First-principles data

[HSE06 hybrid DFT] monoclinic ZrO2 in P21/c, C on O's site, on the 4e site with 3 Zr + 1 O neighbours at a mean 2.21 Å (remark: the host's gap may be too narrow): E(3+/4+) - E_VBM = 2.62 eV, E_CBM - E(3+/4+) = 2.65 eV, E(2-/-) - E_VBM = 3.34 eV, E_CBM - E(2-/-) = 1.93 eV
[RPBE//rev-vdW-DF2] loss of a C atom from CCCCC* to the Al-terminated Al3Ta(110) surface, leaving CCCC* + C*: intrinsic activation energy of the surface step, from the adsorbed reactant = 1.56 eV
[HSE06 ΔSCF on r2SCAN geometries] amorphous mixed oxide of indium, gallium and zinc in the atomic proportions 3:1:2, O atom (neighbours Ga at 1.82 Å (which has 4 O), Zn at 1.91 Å (4 O), In at 2.13 Å (6 O)), sample 7, generated by quenching, no defect introduced (remark: not checked against measurements; a learned potential made the glass): core-electron binding energy shift ΔCEBE of O 1s from the O mean in the defect-free film = 0.12 eV
[r2SCAN-D4//ωB97X-D3(BJ)] the gas-phase dissociative ionization e⁻ + Co(O)H → CoO + H⁺ + 2 e⁻ (remark: not checked against measurements): thermochemical threshold at 0 K = 16.14 eV
[CCSD(T)//PBE0-D3(BJ)] gas-phase reaction GeH3(OMe) → GeH2(OMe) + H: bond-breaking enthalpy at 298 K = 352.0 kJ mol⁻¹
[rev-vdW-DF2 on r2SCAN+rVV10 geometries] amorphous Ta2O5, reaction Ta-O + NH3 → Ta-NH2 + H-O of one molecule with one Ta-O bond, at one 2.13 Å bond picked as typical, with the attacked Ta bonded to 6 O, and the leaving O to 3 Ta at angles of 98° and 147° to the bond (remark: not checked against measurements; a learned potential made the glass; the search is unsure in glasses with a metal): insertion energy of the intact molecule from the gas phase to a site beside the bond in the empty glass = 0.36 eV
[rev-vdW-DF2//PBE0-D3(BJ)] gas-phase reaction Hacac → CH3C(OH)CHCO + CH3, Hacac: acetylacetone (enol): 298 K enthalpy of reaction = 368.2 kJ mol⁻¹
[ωB97M-V//PBE0-D3(BJ)] gaseous Ge(OiPr)2: ground-state spin multiplicity = 1
[ωB97M(2)//PBE0-D3(BJ)] gas-phase reaction MgCp(OH) → MgCp + OH (remark: not checked against measurements): bond-breaking enthalpy at 298 K = 442.9 kJ mol⁻¹
[HSE06 ΔSCF on r2SCAN geometries] amorphous mixed oxide of indium, gallium and zinc in the atomic proportions 1:3:6, O atom (of those within 4 Å) whose 1s level changes most at an O vacancy (charge +2) (remark: not checked against measurements; a learned potential made the glass; without the cell's charged background, about 0.2 eV higher per unit of positive charge; some sites aren't minima in HSE06; some sites include a lasting rearrangement of the glass): O 1s BE shift vs. the defect-free film's O mean (average of 17 sites) = 0.17 eV, O 1s chemical shift with respect to the average O 1s binding energy in the defect-free film, lowest of 17 sites = -0.92 eV, ΔBE(O 1s) relative to the O mean in the defect-free film (max of 17 sites) = 0.90 eV, average O 1s binding energy of the 3 sites bonded to 2 Ga and 1 Zn minus the average for O in the defect-free film = 0.25 eV, average O 1s binding energy shift of the 3 O atoms coordinated by 1 In, 1 Ga and 1 Zn, with respect to the O average in the defect-free film = 0.08 eV, average O 1s binding energy shift of the 4 O atoms coordinated by 1 In, 1 Ga and 2 Zn, with respect to the O average in the defect-free film = 0.42 eV
[harmonic transition-state theory on optB88-vdW//rev-vdW-DF2] dissociation of SiI3OCH(CH2N(CH3)2)(CH3)* into dmap* and SiI3* on Ni/Si-terminated NiSi(111), dmap: 1-dimethylamino-2-propoxide (remark: the same calculation in rev-vdW-DF2 missed its lab check on barriers; a lower path, on which other bonds change too, may exist; it probably has a faster way to split; only an estimate, as no saddle converged): log₁₀ of the forward rate constant k_f (s⁻¹) at 200 °C = 0.5, log₁₀ of the forward rate constant k_f (s⁻¹) at 300 °C = 2.5, log₁₀ of the forward rate constant k_f (s⁻¹) at 400 °C = 4.0, log10 of the reverse reaction rate per site in s⁻¹ at unit coverages and 300 °C = -7.8, common logarithm of the reaction probability per molecule striking the surface from the gas at 300 °C = -1.3
[DD-RSH-CAM] As2Se3 in C2/m, Mo on As's site, on the 4i site with 6 Se neighbours at a mean 2.68 Å: r_min(Mo–Se), charge state q = +1 = 2.57 angstrom, Mo displacement from the ideal lattice site, charge state +1 = 0.16 angstrom, r_min(Mo–Se), charge state q = 0 = 2.60 angstrom, Mo displacement from the ideal lattice site, charge state 0 = 0.17 angstrom
[BEEF-vdW on rescaled rev-vdW-DF2 geometries] Cl-doped Mo(110) (one substitutional dopant, site 2.1 Å below the surface) (remark: the same calculation in rev-vdW-DF2 missed its lab check on pure metals): substitution energy of Cl for Mo (Cl referenced to gas-phase HCl minus ½ H2, Mo to solid Mo) = 3.98 eV, segregation energy ΔE_seg referenced to a like site 4.4 Å beneath the surface (negative values favour this site) = 0.06 eV
[rev-vdW-DF2 + harmonic transition-state theory] outward hopping of C atoms at the RhAl(110) surface with Al/Rh termination, 1.3 C atoms/nm², from the most stable subsurface site within 2.15 Å of the surface to the most stable surface site (remark: not checked against measurements; a lower route may have been missed): log₁₀(k/s⁻¹) at 200 °C = 10.3, log₁₀(k/s⁻¹) at 300 °C = 10.8, log₁₀(k/s⁻¹) at 400 °C = 11.1
[PBE0-D3(BJ)/SMD//B3LYP-D4 with no outer waters] aqueous-phase ligand substitution step [WOF5(OH)]²⁻ + HF ⇄ [WOF6]²⁻ + H2O (remark: not checked against measurements, and ωB97M-V/SMD's mean absolute error on binding constants is 8.1 log units): log10(K_eq) at T = 25 °C = 7.1
[ωB97M-V//PBE0-D3(BJ)] gas-phase reaction Zr(NMe2)3(NEt2) → Zr(NHEt)(NMe2)3 + C2H4 (remark: not checked against measurements): enthalpy of activation at 298 K (one step) = 270.3 kJ mol⁻¹, one-step Gibbs energy of the transition state relative to the reactants at 298 K and 1 bar = 272 kJ mol⁻¹, one-step Gibbs energy of the transition state relative to the reactants at 500 K and 1 bar = 272 kJ mol⁻¹, one-step Gibbs energy of the transition state relative to the reactants at 700 K and 1 bar = 272 kJ mol⁻¹